trigonal Cd₂AsCl (P3m1), (11-20) face, thickness t = 6.7 Å | DFT-PBEsol | surface energy γ 0.2 J m-2
AgAl (R-3m), (11-20) surface, 10.2 Å film | PET-OMat-S (machine-learned potential) | surface energy γ 0.8 J m-2
rhombohedral ZnSiN₂ (R3m), (11-20) face, thickness t = 4.6 Å | PBEsol+D3(BJ) (remark: doubtful: it includes the strain energy of another functional's geometry) | surface energy γ 2.1 J m-2
sinoite (Si₂N₂O), (010) face, thickness t = 8.3 Å | DFT-PBEsol (remark: doubtful: it includes the strain energy of another functional's geometry) | surface energy γ 2.3 J m-2
B20 RuGe (P213), (001) surface, 4.9 Å film | rev-vdW-DF2 | surface energy γ 1.5 J m-2
cubic W (Pm-3n), (001) face, thickness t = 3.1 Å | DFT-PBEsol | surface energy γ 3.7 J m-2; vs observed: W (Im-3m): mean surface energy 2.9 J/m² (crystal-vapor)
FeSi-type PdAl, (001) face, thickness t = 7.4 Å | MEAM (force field) | surface energy γ 1.3 J m-2
CsCl-type TiRu, (110) face, thickness t = 10.9 Å | DFT-PBEsol (remark: doubtful: it includes the strain energy of another functional's geometry) | surface energy γ 2.9 J m-2
L10 CoNi, (110) face, thickness t = 10.3 Å | DFT-PBEsol | surface energy γ 2.8 J m-2
rock-salt PbTe (Fm-3m), (001) face, thickness t = 12.9 Å | PET-OMat-S (machine-learned potential) | surface energy γ 0.1 J m-2
orthorhombic W₃GeSi₅ (Fmm2), (010) face, thickness t = 6.8 Å | optB86b-vdW (remark: doubtful: it includes the strain energy of another functional's geometry) | surface energy γ 2.6 J m-2
HfSe2 (P21/c), (001) surface, 9.7 Å film | DFT-PBEsol | surface energy γ 0.7 J m-2
cubic Na3SbSe4 (I-43m), (001) surface, 11.1 Å film | DFT-PBEsol | surface energy γ 0.2 J m-2
beta-FeB (Pnma), (001) face, thickness t = 4.0 Å | DFT-PBE | surface energy γ 2.7 J m-2
hexagonal HfFeGe (P-62m), (10-10) face, thickness t = 11.2 Å | DFT-PBEsol | surface energy γ 2.5 J m-2
rhombohedral Pb₂SSe (R-3m), (11-20) face, thickness t = 6.5 Å | DFT-PBEsol (remark: doubtful: it includes the strain energy of another functional's geometry) | surface energy γ 0.7 J m-2
orthorhombic PtNiSi₂ (Pmn2₁), (100) face, thickness t = 3.5 Å | DFT-PBEsol | surface energy γ 1.9 J m-2
TaMnIrAl (F-43m), (110) surface, 8.5 Å film | SevenNet-l3i5 (machine-learned potential) | surface energy γ 1.8 J m-2
orthorhombic TaW₂ (Fmmm), (001) face, thickness t = 13.5 Å | DFT-PBE (remark: doubtful: it includes the strain energy of another functional's geometry) | surface energy γ 3.1 J m-2
SnGeO4 (Cmmm), (010) surface, 9.8 Å film | DFT-PBEsol | surface energy γ 1.2 J m-2
tetragonal SrPd₂As₂ (P4/nmm), (100) face, thickness t = 4.5 Å | optB86b-vdW (remark: doubtful: it includes the strain energy of another functional's geometry) | surface energy γ 0.9 J m-2
PdTeSe (C2/m), (001) surface, 17.3 Å film | DFT-PBE | surface energy γ 0.3 J m-2
RuPdSi2 (P21), (001) surface, 9.4 Å film | DFT-PBEsol | surface energy γ 2.0 J m-2
rhombohedral InAlPAs (R3m), (11-20) face, thickness t = 8.2 Å | DFT-PBE (remark: doubtful: it includes the strain energy of another functional's geometry) | surface energy γ 0.6 J m-2